DFT results

## SrCaCuSi₃ (Fmmm), (111) surface plane, CuSi-terminated, with SrCa beneath
DFT-r2SCAN results
mean in-plane tensile surface stress: 0.1 N/m

## skippenite (Bi₂TeSe₂) (R-3m), Te-on-Bi antisite defect (TeBi)
DD-RSH-CAM results
transition level (+/-) above E_v: 0.73 eV
transition level (+/-) below E_c: 0.36 eV

## SrCa₅S₆ (C2/m), substitutional Cl on the S site (ClS), 8j, frac. coords. 0.24 0.33 0.75
DFT-HSE06 results
remark: further charges may be stable
donor level (+/0) above E_v: 3.38 eV
donor level (+/0) below E_c: 0.05 eV

## zinc-blende AlAs (F-43m), interstitial H
DFT-HSE06 results
transition level (+/-) above E_v: 1.09 eV
transition level (+/-) below E_c: 1.00 eV

## Mg₂InPN₄ (Pmn2₁), N vacancy (VN), Wyckoff site 4b, x = 0.21, y = 0.82, z = 0.1
r²SCAN with HSE06 band edges results
ZPL energy for hole capture by the 0 charge state: 2.39 eV
relaxation energy for hole capture in charge state 0: 0.56 eV
average phonon energy for hole capture in charge state 0: 67 meV
lower bound to the Huang-Rhys S factor for hole capture at a centre in charge state 0: 8.4
classical hole capture barrier from the configuration coordinate diagram (initial charge 0): 1.48 eV
PL peak position for radiative hole capture by the 0 charge state: 1.82 eV

## AcMgGeBr (R-3m)
r²SCAN+rVV10 results
electron affinity of an isolated layer: 3.47 eV
layer thickness between outermost atomic planes: 10.83 Å
lattice strain on going from bulk to free-standing monolayer: -0.3 %
bulk interlayer spacing: 13.60 Å
d_min (interlayer, atom to atom): 3.86 Å

## BaPdSn (P2₁/c), (100) surface plane, Ba-terminated, with Sn beneath
DFT-r2SCAN results
E_vac − E_F: 2.65 eV

## zinc-blende Si₀.₅Ge₀.₅, defect pair of substitutional Sn on the Ge site and substitutional Sn on the Ge site (SnGe–SnGe), ordered alloy
DFT-HSE06 results
remark: Sn_Ge–Sn_Ge(0) can rearrange into a lower defect; Sn_Ge(0) can rearrange into a lower defect
E_b (Fermi level at the valence band maximum, energy cost of separating the pair): -0.02 eV
E_b (Fermi level in the middle of the gap, energy cost of separating the pair): -0.02 eV
E_b (Fermi level at the conduction band minimum, energy cost of separating the pair): -0.02 eV
E_b (neutral defects, energy cost of separating the pair): -0.02 eV

## h-BN (P63/mmc), Be on B's site next to C on B's site
DFT-HSE06 results
acceptor level (0/-) above E_v: 4.85 eV
acceptor level (0/-) below E_c: 0.70 eV

## β-Si₃N₄, defect pair of substitutional C on the Si site and substitutional Mg on the Si site (CSi–MgSi)
DFT-r2SCAN results
remark: the host may rearrange around C_Si–Mg_Si(+1)
E_b (C_Si• + Mg_Si× -> (C_Si-Mg_Si)•, energy cost of separating the pair): 2.14 eV

## m-ZrO₂, O vacancy (VO)
DFT-HSE06 results
remark: shallow levels aren't counted
maximum stable charge: 2 e
lowest stable charge state: -1 e

## V₃O₅ (P-1), neutral O vacancy (Vac_O), Wyckoff 2i, x = 0.27, y = 0.83, z = 0.55, oxygen-rich growth
r²SCAN+U results
formation energy: 5.11 eV